ordered W0.25Mo0.75Se1.5Te0.5 [No. 8], substitutional As on the Se site (AsSe) (site 1 of 3), sublattice concentration 1/12 by r2SCAN+rVV10 -> substitution energy 1.4 eV
CsCuTiSe3 [P21/m] by r²SCAN -> E_form -1.2 eV per atom
Ti2IrGe2 [P4/mnc], (100) surface, 12.8 Å film by HSE03 -> calculated band gap 0.0 eV
GaZn8Ag2 [No. 12] by PET-OMAD-S (machine-learned potential) -> E_form 0.0 eV per atom
Ag2HgSiS4 [Pmn21] by r2SCAN+rVV10 -> calculated band gap 0.9 eV
CoRuHfSc [No. 216] by r²SCAN (remark: doubtful: the cells may be in different spin or electronic states, so their differences needn't come from the stated change) -> average DOS within approximately ±0.4 eV of the Fermi level 0.413 states/eV per atom
ordered HgSn0.5Ge0.5As0.5P1.5 [No. 1] by HSE -> calculated band gap 0.3 eV
Sc3Te2Se2 [No. 12] by HISS -> calculated band gap 0.0 eV
AlCu2Hf (10-10) [No. 194], thickness t = 7.2 Å by HSE -> calculated band gap 0.0 eV
Sn4S5 [I4/m], (001) surface, 8.3 Å film by r²SCAN -> surface energy γ 0.3 J/m^2
ZnTi3C2 MAX phase, substitutional Zr on the Ti site (ZrTi) (3-fold site), sublattice concentration 1/24 by GGA-PBEsol -> average DOS within approximately ±0.4 eV of the Fermi level 0.516 states/eV per atom
RaSb2O6 [P-31m], (10-11) surface, 11.0 Å film by GGA-PBEsol (remark: doubtful: the cell isn't fully relaxed) -> conduction band minimum below the vacuum level 4.4 eV